Calculated properties

r2SCAN predicts that the (112̄0) hexagonal CuHo₃S₇Si surface [P6₃] (Ho-terminated, with HoS beneath) (remark: 4f levels left out) has an energy of filled surface states above the top of the valence band of 0.55 eV, an unoccupied surface-state position below the conduction band edge of 0.17 eV and a direction-averaged surface stress (tensile positive) of 0.3 N/m.

r2SCAN predicts that the (111̄) monoclinic MgO₄Te surface [P2/c] (O-terminated, with O and O beneath) has an energy of filled surface states above the top of the valence band of 0.39 eV and a direction-averaged surface stress (tensile positive) of 1.8 N/m.

r2SCAN predicts that the (011) surface of Rb3NpO4(OH)2·H2O [P21/c] (ending in RbO over half a plane of H and H) has an energy of filled surface states above the top of the valence band of 0.16 eV and a direction-averaged surface stress (tensile positive) of 0.1 N/m.

r²SCAN+U+rVV10 predicts that the (10-14) surface of molysite (FeCl3) [R-3] (ending in FeCl2 over Cl) has an energy of filled surface states above the top of the valence band of 0.25 eV and a direction-averaged surface stress (tensile positive) of 0.0 N/m.

r²SCAN+U predicts that the (110) surface of Na2TiCl4 [Pbam] (ending in Na over Cl) has an energy of filled surface states above the top of the valence band of 0.34 eV and a direction-averaged surface stress (tensile positive) of -0.3 N/m.

r²SCAN+rVV10 gives the (100) orthorhombic AlScSe₅Sr₂ surface [Cmc2₁] (AlScSe5Sr2-terminated, with AlScSe5Sr2 beneath) an energy of filled surface states above the top of the valence band of 0.17 eV and a direction-averaged surface stress (tensile positive) of 0.0 N/m.

r²SCAN+U gives the (112) surface of CoCrO4 [Cmcm] (ending in O over O) an energy of filled surface states above the top of the valence band of 0.10 eV and a direction-averaged surface stress (tensile positive) of 0.3 N/m.

r2SCAN gives the (100) cubic perovskite strontium germanate surface (terminated by a half-occupied layer of SrO, with GeO₂ beneath) an energy of filled surface states above the top of the valence band of 0.59 eV and a direction-averaged surface stress (tensile positive) of -1.5 N/m.

r2SCAN gives the (010) monoclinic BaO₁₇Si₅Y₄ surface [P2₁/m] (terminated by a half-occupied layer of O, with O and Y beneath) an energy of filled surface states above the top of the valence band of 0.85 eV, an unoccupied surface-state position below the conduction band edge of 0.20 eV and a direction-averaged surface stress (tensile positive) of 0.8 N/m.

r2SCAN gives the (010) surface plane of orthorhombic SiO₂ (silica) [Ibam] (O-terminated, with Si beneath) an energy of filled surface states above the top of the valence band of 1.53 eV, an unoccupied surface-state position below the conduction band edge of 0.41 eV and a direction-averaged surface stress (tensile positive) of 0.4 N/m.

r2SCAN gives the (101) surface of Cu3Mo2O9 [Pnma] (ending in 2 O (out of 3 O) over Cu, 2 O (out of 3 O), Mo (out of MoO), O (out of MoO), O (out of 3 O), Mo, O (out of 3 O) and O) an energy of filled surface states above the top of the valence band of 0.49 eV, an unoccupied surface-state position below the conduction band edge of 0.24 eV and a direction-averaged surface stress (tensile positive) of 0.3 N/m.

r²SCAN+rVV10 predicts that the (001) orthorhombic ClO₃PbV surface [Pnma] (O-terminated, with PbO₂ beneath) has an energy of filled surface states above the top of the valence band of 0.12 eV and a direction-averaged surface stress (tensile positive) of 0.4 N/m.

r2SCAN gives the (011) orthorhombic O₇TaY₃ surface [Cmcm] (O-terminated, with 2 O beneath) an energy of filled surface states above the top of the valence band of 0.19 eV, an unoccupied surface-state position below the conduction band edge of 0.10 eV and a direction-averaged surface stress (tensile positive) of 2.5 N/m.

r2SCAN predicts that the (101) monoclinic ordered Mg₀.₈Zn₀.₂O surface [C2/m] (Mg₄ZnO₅-terminated, with Mg₄ZnO₅ beneath) has an energy of filled surface states above the top of the valence band of 0.13 eV, an unoccupied surface-state position below the conduction band edge of 0.69 eV and a direction-averaged surface stress (tensile positive) of 3.7 N/m.

r2SCAN predicts that the (112̄0) hexagonal C₆Cs₂N₉Na surface [P6₃/m] (N-terminated, with a half-occupied layer of C₄N₄, a half-occupied layer of C₄N₄, N and N beneath) has an energy of filled surface states above the top of the valence band of 0.68 eV and a direction-averaged surface stress (tensile positive) of -0.1 N/m.

r2SCAN gives the (110) surface of BaSrCu2O4 [Amm2] (ending in BaSrCu2O4 over BaSrCu2O4) an energy of filled surface states above the top of the valence band of 0.17 eV, an unoccupied surface-state position below the conduction band edge of 0.42 eV and a direction-averaged surface stress (tensile positive) of 1.2 N/m.